Computed values

| compound | space group | system | method | average distance from each atom to its closest neighbor [Å] | vertical distance between the film's topmost and bottommost nuclei [Å] | shortest interatomic distance d_min [Å] |
|---|---|---|---|---|---|---|
| MgGa2 | P63/mmc | (0001) surface, 10.2 Å film | r2SCAN | 2.718 | 9.995 | 2.584 |
| K1 Rh1 Te2(11-20) surface | R3m, #160 | 10.2 Å film | PBEsol | 2.793 | 9.088 | 2.523 |